{"formula": "mullite-type PbAlO(BO3)", "case": "evaluated at temperature T = 300 K", "xc": "r2SCAN", "50% thermal conductivity accumulation frequency [cm^-1]": 51, "90% thermal conductivity accumulation frequency [cm^-1]": 298}
{"formula": "KV(SO4)2", "sg": "R-3, no. 148", "case": "evaluated at temperature T = 600 K", "xc": "r2SCAN+U", "50% thermal conductivity accumulation frequency [cm^-1]": 81, "90% thermal conductivity accumulation frequency [cm^-1]": 399}
{"formula": "Ga8As7N", "sg": "F-43m, no. 216", "case": "evaluated at temperature T = 300 K", "xc": "r2SCAN", "50% thermal conductivity accumulation frequency [cm^-1]": 54, "90% thermal conductivity accumulation frequency [cm^-1]": 102}
{"formula": "CuV3O8", "sg": "P-1, no. 2", "case": "evaluated at temperature T = 300 K", "xc": "r2SCAN", "50% thermal conductivity accumulation frequency [cm^-1]": 64, "90% thermal conductivity accumulation frequency [cm^-1]": 217}
{"formula": "Mn2FeNbO6", "sg": "R3, no. 146", "case": "evaluated at temperature T = 600 K", "xc": "r2SCAN+U", "50% thermal conductivity accumulation frequency [cm^-1]": 70, "90% thermal conductivity accumulation frequency [cm^-1]": 186}
{"formula": "Sr2PdHfO6", "sg": "P21/c, no. 14", "case": "evaluated at temperature T = 600 K", "xc": "r2SCAN", "50% thermal conductivity accumulation frequency [cm^-1]": 64, "90% thermal conductivity accumulation frequency [cm^-1]": 355}
{"formula": "SrB4S7", "sg": "Pmn21, no. 31", "case": "evaluated at temperature T = 300 K", "xc": "r2SCAN", "50% thermal conductivity accumulation frequency [cm^-1]": 70, "90% thermal conductivity accumulation frequency [cm^-1]": 320}
{"formula": "In3SnO6", "sg": "R-3", "case": "at 600 K", "xc": "r2SCAN", "50% thermal conductivity accumulation frequency [cm^-1]": 48, "90% thermal conductivity accumulation frequency [cm^-1]": 136}
{"formula": "Ca5Al2Sb6", "sg": "Pbam, no. 55", "case": "evaluated at temperature T = 300 K", "xc": "r2SCAN+rVV10", "50% thermal conductivity accumulation frequency [cm^-1]": 40, "90% thermal conductivity accumulation frequency [cm^-1]": 92}
{"formula": "Ba2GeSi3O10", "sg": "P21", "case": "at 300 K", "xc": "r2SCAN", "50% thermal conductivity accumulation frequency [cm^-1]": 49, "90% thermal conductivity accumulation frequency [cm^-1]": 368}
{"formula": "YCuO3", "sg": "Pnma", "case": "at 600 K", "xc": "r2SCAN", "50% thermal conductivity accumulation frequency [cm^-1]": 80, "90% thermal conductivity accumulation frequency [cm^-1]": 257}
{"formula": "Sr3V2H2O5", "sg": "Immm, no. 71", "case": "evaluated at temperature T = 600 K", "xc": "r2SCAN", "50% thermal conductivity accumulation frequency [cm^-1]": 72, "90% thermal conductivity accumulation frequency [cm^-1]": 396}
{"formula": "BaGaSnH", "sg": "P3m1, no. 156", "case": "evaluated at temperature T = 300 K", "xc": "r2SCAN", "50% thermal conductivity accumulation frequency [cm^-1]": 60, "90% thermal conductivity accumulation frequency [cm^-1]": 94}
{"formula": "tetragonal lead titanate", "sg": "P4mm, no. 99", "case": "evaluated at temperature T = 300 K", "xc": "r2SCAN", "50% thermal conductivity accumulation frequency [cm^-1]": 50, "90% thermal conductivity accumulation frequency [cm^-1]": 346}
{"formula": "GaVF6", "sg": "R-3", "case": "at 300 K", "xc": "r2SCAN+U", "50% thermal conductivity accumulation frequency [cm^-1]": 80, "90% thermal conductivity accumulation frequency [cm^-1]": 243}
{"formula": "AlSiP", "sg": "P3m1, no. 156", "case": "evaluated at temperature T = 300 K", "xc": "r2SCAN", "50% thermal conductivity accumulation frequency [cm^-1]": 100, "90% thermal conductivity accumulation frequency [cm^-1]": 203}
{"formula": "Ba3InCl3F6", "sg": "P63/m, no. 176", "case": "evaluated at temperature T = 300 K", "xc": "r2SCAN", "50% thermal conductivity accumulation frequency [cm^-1]": 32, "90% thermal conductivity accumulation frequency [cm^-1]": 95}
{"formula": "Y2ZnSe4", "sg": "Fd-3m, no. 227", "case": "evaluated at temperature T = 600 K", "xc": "r2SCAN+rVV10", "50% thermal conductivity accumulation frequency [cm^-1]": 32, "90% thermal conductivity accumulation frequency [cm^-1]": 92}
{"formula": "CuZnF6", "sg": "R-3", "case": "at 300 K", "xc": "r2SCAN", "50% thermal conductivity accumulation frequency [cm^-1]": 65, "90% thermal conductivity accumulation frequency [cm^-1]": 178}
{"formula": "BaCuCrTe3", "sg": "P21/m, no. 11", "case": "evaluated at temperature T = 600 K", "xc": "r2SCAN+rVV10", "50% thermal conductivity accumulation frequency [cm^-1]": 31, "90% thermal conductivity accumulation frequency [cm^-1]": 83}
{"formula": "indium monotelluride", "sg": "R3m, no. 160", "case": "evaluated at temperature T = 600 K", "xc": "r2SCAN+rVV10", "50% thermal conductivity accumulation frequency [cm^-1]": 30, "90% thermal conductivity accumulation frequency [cm^-1]": 57}
{"formula": "BiSbTe3", "sg": "P2/m, no. 10", "case": "evaluated at temperature T = 300 K", "xc": "r2SCAN+rVV10", "50% thermal conductivity accumulation frequency [cm^-1]": 23, "90% thermal conductivity accumulation frequency [cm^-1]": 78}
{"formula": "SbOSe", "sg": "C2, no. 5", "case": "evaluated at temperature T = 600 K", "xc": "r2SCAN+rVV10", "50% thermal conductivity accumulation frequency [cm^-1]": 39, "90% thermal conductivity accumulation frequency [cm^-1]": 189}
{"formula": "M'-europium orthotantalate", "case": "evaluated at temperature T = 300 K", "xc": "r2SCAN", "50% thermal conductivity accumulation frequency [cm^-1]": 62, "90% thermal conductivity accumulation frequency [cm^-1]": 250}
{"formula": "FePtSbO6", "sg": "P-31c, no. 163", "case": "evaluated at temperature T = 300 K", "xc": "r2SCAN+U", "50% thermal conductivity accumulation frequency [cm^-1]": 82, "90% thermal conductivity accumulation frequency [cm^-1]": 213}
{"formula": "Fr2Ti2O5", "sg": "C2/m, no. 12", "case": "evaluated at temperature T = 300 K", "xc": "r2SCAN+U", "50% thermal conductivity accumulation frequency [cm^-1]": 50, "90% thermal conductivity accumulation frequency [cm^-1]": 413}
{"formula": "CrSbTe", "sg": "P213, no. 198", "case": "evaluated at temperature T = 600 K", "xc": "r2SCAN", "50% thermal conductivity accumulation frequency [cm^-1]": 55, "90% thermal conductivity accumulation frequency [cm^-1]": 83}
{"formula": "CoAuO2", "sg": "P63/mmc, no. 194", "case": "evaluated at temperature T = 300 K", "xc": "r2SCAN+U", "50% thermal conductivity accumulation frequency [cm^-1]": 140, "90% thermal conductivity accumulation frequency [cm^-1]": 317}
{"formula": "M-neodymium niobate", "case": "evaluated at temperature T = 600 K", "xc": "r2SCAN", "50% thermal conductivity accumulation frequency [cm^-1]": 75, "90% thermal conductivity accumulation frequency [cm^-1]": 387}
{"formula": "tantalum dioxide", "sg": "I41/a, no. 88", "case": "evaluated at temperature T = 300 K", "xc": "r2SCAN", "50% thermal conductivity accumulation frequency [cm^-1]": 70, "90% thermal conductivity accumulation frequency [cm^-1]": 220}
{"formula": "BaSr2CoO5", "sg": "I4/mcm", "case": "at 300 K", "xc": "r2SCAN+U", "50% thermal conductivity accumulation frequency [cm^-1]": 57, "90% thermal conductivity accumulation frequency [cm^-1]": 244}
{"formula": "hexagonal boron nitride", "case": "evaluated at temperature T = 300 K", "xc": "r2SCAN+rVV10", "50% thermal conductivity accumulation frequency [cm^-1]": 289, "90% thermal conductivity accumulation frequency [cm^-1]": 726}